Simulation summary

isolated neutral N–Cl atom pair, head-on approach along the lowest potential curve found, at the stated c.m. energy by scalar-relativistic MP2 (remark: not checked against measurements) => distance of closest approach (at 1 eV) 1.245 Å, distance of closest approach (at 3 eV) 1.190 Å, distance of closest approach (at 10 eV) 1.077 Å, distance of closest approach (at 30 eV) 0.930 Å, distance of closest approach (at 100 eV) 0.736 Å, distance of closest approach (at 300 eV) 0.520 Å